DFT results

an O dangling bond (backed by two Al) with added H near the interface of amorphous Al2O3 on monolayer WSe2, 1.5 Å into the amorphous Al2O3 from interface 1
functional: HSE06+D3(BJ)
remark: one site in one model; a lower structure may be missing; not checked against measurements
binding energy (positive if bound) relative to interstitial H 4.8 Å into the amorphous Al2O3 (Fermi level at the VBM of monolayer WSe2): 0.64 eV
binding energy (positive if bound) relative to interstitial H 4.8 Å into the amorphous Al2O3 (Fermi level at mid-gap of monolayer WSe2): 0.64 eV
binding energy (positive if bound) relative to interstitial H 4.8 Å into the amorphous Al2O3 (Fermi level at the CBM of monolayer WSe2): 0.25 eV